Computed values

With r2SCAN+D3(BJ), we obtain for D022 NbAl3 ((110) plane strained biaxially by -2.4%) a density of states N(E) averaged over approximately EF ± 0.2 eV of 0.137 states/eV per atom, a ΔE vs. the undeformed cell of 21.83 meV/atom and a mean in-plane stress (negative in compression) of -9.845 GPa.
Calculations on NaIrS2 in #166 with MACE-MPA-0+D3(BJ) (machine-learned potential) yield a lowest ω_opt(Γ) (< 0 if imaginary) of 148.9 1/cm.
With HLE16, we obtain for CH2ClF in #4 (at p = 2 GPa) a theoretical Eg of 7.05 eV.
Calculations on InGa2P2As in I-4m2 (at 3 GPa) with DFT-r2SCAN yield a theoretical Eg of 1.37 eV.
Calculations on ordered Hg0.2Zn0.8S0.2Te0.8 in #82 with DFT-PBEsol yield a hole effective mass (harmonic mean over directions) of 0.177 m0, a Voigt–Reuss–Hill shear modulus of 23.22 GPa, a VRH-averaged elastic modulus E of 60.72 GPa, an elastic modulus C11 of 78.30 GPa and an elastic modulus C12 of 36.52 GPa.
With DFT-r2SCAN, we obtain for wurtzite AlAs (uniaxial strain ∥ [0001]: -2.4%) a ΔE vs. the undeformed cell of 6.270 meV/atom and a tension-positive uniaxial stress of -3.651 GPa.
With B3PW91, we obtain for half-Heusler HfCoBi a theoretical minimum direct band gap of 2.337 eV.
Calculations on NiAg3 in #47 with EAM (force field) (remark: doubtful: it relaxed to a cell whose proportions differ from the given one's by over 8%) yield a lowest ω_opt(Γ) (< 0 if imaginary) of 77.64 1/cm.
With DFT-HSE06, we obtain for CsLi2BiBr6 in #148 ((10-10) plane strained biaxially by -0.5%) a theoretical minimum direct band gap of 4.304 eV.
Calculations on ordered Ge0.25Si0.75O2 in #81 with DFT-PBEsol (remark: without LO-TO splitting) yield a top zone-centre optical mode of 1125 1/cm.
With DFT-PBEsol, we obtain for MgH4O2Br2 in #12 (lattice parameters set to MgH4O2I2 values) a theoretical minimum direct band gap of 4.088 eV.
With TPSSh, we obtain for Cd5S2Se3 in Imm2 a theoretical minimum direct band gap of 1.504 eV.
With HSE06+BSE, we obtain for GaNbO4 in #12 ((001) plane strained biaxially by +1.5%) an EB of the lowest-lying direct exciton of 1.033 eV, a photon energy of the first optically allowed exciton resonance of 4.547 eV and a 589 nm refractive index with excitonic contributions included of 2.167.
Calculations on Sc3Se in #63 with PET-OMAD-S (machine-learned potential) yield a bulk elastic modulus of 67 GPa.
Calculations on Cu2CdSnS2Se2 in #5 with r2SCAN-L yield a cell volume per atom of 23.1 Å^3/atom.
With DFT-HSE06, we obtain for LiClF4 in #82 a theoretical Eg of 5.60 eV.